1. Mo(110) (clean surface), C atom (bonded to 2 O and C, and to Mo of the surface) of intact adsorbed tBuCOOH, at a coverage of 0.89/nm²: r²SCAN+rVV10 bond length C-O 1.44 Å, bond length C-C 1.53 Å, bond length C-Mo (to the surface) 2.17 Å, height above the adsorbate-free surface's top heavy atom 2.1 Å
2. C interstitial within a freestanding 2H-MoTe₂ monolayer: dielectric-dependent range-separated hybrid r²SCAN (remark: the defect holds the carrier little better than the perfect sheet does; such values missed their lab check) transition level above valence band (0/-1) 2.01 eV, transition level below conduction band (0/-1) -0.10 eV, transition level relative to the vacuum level (0/-1) -3.39 eV, transition level above valence band (-1/-2) 2.00 eV, transition level below conduction band (-1/-2) -0.10 eV, transition level relative to the vacuum level (-1/-2) -3.40 eV
3. an isolated pair of neutral In and Cs atoms, lowest electronic state found, head-on collision, by centre-of-mass energy: scalar-relativistic PBE0 (remark: not checked against measurements) distance of closest approach (at 1 eV) 2.537 Å, distance of closest approach (at 3 eV) 2.289 Å, distance of closest approach (at 10 eV) 1.947 Å, distance of closest approach (at 30 eV) 1.618 Å, distance of closest approach (at 100 eV) 1.276 Å, distance of closest approach (at 300 eV) 1.006 Å
4. In-Ga-Zn oxide (amorphous, 5:1:3 metal atomic ratio), O atom (bonded to 2 In and 1 Ga; 3.02 Å from the defect) at an O vacancy holding two H (charge 0; as two H on metals; the missing O was bonded to 3 In and 1 Ga; nearest metals Ga at 1.9 Å, In at 2.3 Å, In at 2.3 Å, In at 2.4 Å and In at 3.5 Å): DFT-r2SCAN (remark: such values missed their lab check; a learned potential made the glass) quadrupole coupling C_Q of ¹⁷O 5.99 MHz, field-gradient asymmetry η 0.39
5. Al cluster with 3 atoms on Al(111), without surface reaction: DFT-PBEsol (remark: the same calculation in r2SCAN+rVV10 missed its lab check) energy of the heaped or upright form less the flat-lying form 1.19 eV
6. gaseous GaH3(OH2), name: aquatrihydridogallium: CCSD(T)//ωB97X-D3(BJ) (remark: not checked against measurements) vertical ionization energy 10.42 eV, adiabatic ionization energy 9.27 eV, adiabatic electron affinity (the anion is in loosely held pieces) 0.22 eV, anion vertical detachment energy (the anion is in loosely held pieces) 1.37 eV
7. polar Pca2₁ phase of HfO₂ with 6.25 cat.% Si, (111) epitaxial film, biaxial strain of -1%, alloy modelled by one Hf₃₀Si₂O₆₄ SQS, spatially uniform switching via a tetragonal structure: DFT-PBEsol (remark: the same calculation in r2SCAN+rVV10 missed its lab check; the tetragonal structure is distorted; real films switch at far lower fields) intrinsic coercive field from the path's steepest slope (forward) 10.1 MV/cm, intrinsic coercive field from the path's steepest slope (backward) 10.2 MV/cm
8. amorphous In-Ga-Zn oxide (In:Ga:Zn = 2:2:1), O atom (bonded to 1 In and 2 Ga; to 2 In and 2 Ga without the defect; 1.64 Å from the defect) at interstitial H (charge -1; as a hydroxyl; nearest metals Zn at 2.4 Å, Ga at 2.5 Å, In at 2.5 Å, In at 3.0 Å and Ga at 3.2 Å): DFT-r2SCAN (remark: not checked against measurements; a learned potential made the glass; it may ionize in a larger cell; metals trap two of the electrons, and in HSE06 such forms are almost never as stable as charge +1; without the cell's charged background, about 0.2 eV higher per unit of positive charge; with the core hole its sign may differ) initial-state O 1s binding-energy shift (relative to its element's mean in the defect-free film) -0.04 eV, initial-state O 1s binding-energy shift (relative to the same atom without the defect) -0.60 eV